Within rev-vdW-DF2 with spin-orbit coupling, 3L WS2 (AbA/BcB/AbA) (sites lettered from the bottom, anions in capitals) (remark: not checked against measurements) is found to have a change in average atomic-site electrostatic potential from layer 1 to layer 2 (numbered from the bottom up) of -50.8 mV and a change in average atomic-site electrostatic potential from layer 2 to layer 3 (numbered from the bottom up) of 50.8 mV.
a 5-layer stack of WSe2 in AbA BcB CaC BcB CaC stacking (sites lettered from the bottom, anions in capitals) was studied in HSE06 on r²SCAN+rVV10 geometries (remark: not checked against measurements), where its change in average atomic-site electrostatic potential from layer 1 to layer 2 (numbered from the bottom up) equals -37.3 mV, its change in average atomic-site electrostatic potential from layer 2 to layer 3 (numbered from the bottom up) equals -44.8 mV, its change in average atomic-site electrostatic potential from layer 3 to layer 4 (numbered from the bottom up) equals 43.7 mV and its change in average atomic-site electrostatic potential from layer 4 to layer 5 (numbered from the bottom up) equals -51.3 mV.
Within r²SCAN+rVV10, a stack of α-In2Se3 (fourfold side up), α-In2Se3 (fourfold side down) and α-In2Se3 (fourfold side down) (bottom to top) in AcBbA CbBaC AbBcA stacking (sites lettered from the bottom, anions in capitals) (remark: not checked against measurements; rough, as the gap is nearly or fully closed) is found to have a change in average atomic-site electrostatic potential from layer 1 to layer 2 (numbered from the bottom up) of 153.3 mV, an areal density of electrons transferred upward from layer 1 to layer 2 of -3.04 ×10¹² cm⁻², a change in average atomic-site electrostatic potential from layer 2 to layer 3 (numbered from the bottom up) of -1017.7 mV and an areal density of electrons transferred upward from layer 2 to layer 3 of -7.88 ×10¹² cm⁻².
a 5-layer stack of BN in Ab Ca Ac Ca Ac stacking (sites lettered from the bottom, anions in capitals) was studied in DFT-LDA (remark: not checked against measurements), where its change in average atomic-site electrostatic potential from layer 1 to layer 2 (numbered from the bottom up) equals -128.7 mV, its change in average atomic-site electrostatic potential from layer 2 to layer 3 (numbered from the bottom up) equals -2.4 mV, its change in average atomic-site electrostatic potential from layer 3 to layer 4 (numbered from the bottom up) equals -0.2 mV and its change in average atomic-site electrostatic potential from layer 4 to layer 5 (numbered from the bottom up) equals -17.1 mV.
Within DFT-LDA, a 3-layer stack of InSe in AbbA BccB CbbC stacking (sites lettered from the bottom, anions in capitals) (remark: not checked against measurements) is found to have a change in average atomic-site electrostatic potential from layer 1 to layer 2 (numbered from the bottom up) of -0.2 mV and a change in average atomic-site electrostatic potential from layer 2 to layer 3 (numbered from the bottom up) of -15.7 mV.
Within rev-vdW-DF2, AbA-BcB-CaC-BcB stacked 4L MoSe2 (sites lettered from the bottom, anions in capitals) (remark: not checked against measurements) is found to have a change in average atomic-site electrostatic potential from layer 1 to layer 2 (numbered from the bottom up) of -43.6 mV, a change in average atomic-site electrostatic potential from layer 2 to layer 3 (numbered from the bottom up) of -52.1 mV and a change in average atomic-site electrostatic potential from layer 3 to layer 4 (numbered from the bottom up) of 40.7 mV.
Within rev-vdW-DF2 with spin-orbit coupling, a stack of α-In2Se3-type In2S3 (fourfold side down), α-In2Se3-type In2S3 (fourfold side up) and α-In2Se3-type In2S3 (fourfold side down) (bottom to top) in AbBcA BcAaB AbBcA stacking (sites lettered from the bottom, anions in capitals) (remark: not checked against measurements) is found to have a change in average atomic-site electrostatic potential from layer 1 to layer 2 (numbered from the bottom up) of 6.0 mV and a change in average atomic-site electrostatic potential from layer 2 to layer 3 (numbered from the bottom up) of -17.2 mV.
a 3-layer stack of GaSe in AbbA BaaB AbbA stacking (sites lettered from the bottom, anions in capitals) was studied in HSE06 on r²SCAN+rVV10 geometries (remark: not checked against measurements), where its change in average atomic-site electrostatic potential from layer 1 to layer 2 (numbered from the bottom up) equals 8.5 mV and its change in average atomic-site electrostatic potential from layer 2 to layer 3 (numbered from the bottom up) equals -8.5 mV.
Within rev-vdW-DF2 with spin-orbit coupling, a 3-layer stack of GaS in AbbA CaaC AccA stacking (sites lettered from the bottom, anions in capitals) (remark: not checked against measurements) is found to have a change in average atomic-site electrostatic potential from layer 1 to layer 2 (numbered from the bottom up) of 23.8 mV and a change in average atomic-site electrostatic potential from layer 2 to layer 3 (numbered from the bottom up) of -6.8 mV.
Within rev-vdW-DF2, parallel-stacked 6-layer MoS2 with an AbA BcB AbA BcB AbA BcB sequence (sites lettered from the bottom, anions in capitals) (remark: not checked against measurements) is found to have a change in average atomic-site electrostatic potential from layer 1 to layer 2 (numbered from the bottom up) of -51.5 mV, a change in average atomic-site electrostatic potential from layer 2 to layer 3 (numbered from the bottom up) of 60.7 mV, a change in average atomic-site electrostatic potential from layer 3 to layer 4 (numbered from the bottom up) of -60.6 mV, a change in average atomic-site electrostatic potential from layer 4 to layer 5 (numbered from the bottom up) of 60.4 mV and a change in average atomic-site electrostatic potential from layer 5 to layer 6 (numbered from the bottom up) of -70.5 mV.
a 4-layer stack of H-MoTe2 in AbA BcB AbA BaB stacking (sites lettered from the bottom, anions in capitals) was studied in HSE06 on r²SCAN+rVV10 geometries (remark: not checked against measurements), where its change in average atomic-site electrostatic potential from layer 1 to layer 2 (numbered from the bottom up) equals -40.9 mV, its change in average atomic-site electrostatic potential from layer 2 to layer 3 (numbered from the bottom up) equals 49.5 mV and its change in average atomic-site electrostatic potential from layer 3 to layer 4 (numbered from the bottom up) equals -7.3 mV.
Within rev-vdW-DF2, a 3-layer stack of MoSi2N4 in AbBcBbA BcCaCcB CbBaBbC stacking (sites lettered from the bottom, anions in capitals) (remark: not checked against measurements) is found to have a change in average atomic-site electrostatic potential from layer 1 to layer 2 (numbered from the bottom up) of 138.2 mV and a change in average atomic-site electrostatic potential from layer 2 to layer 3 (numbered from the bottom up) of -0.7 mV.